Calculated properties

## C2Mo3P4Ti3 (space group P-3m1)
DFT-r2SCAN results
electronic density of states near the Fermi level (within about 0.4 eV): 0.398 states/eV per atom

## Cs2GeF6 (space group Fm-3m), (110) surface, 9.7 Å film
DFT-PBE results
calculated electronic band gap: 5.81 eV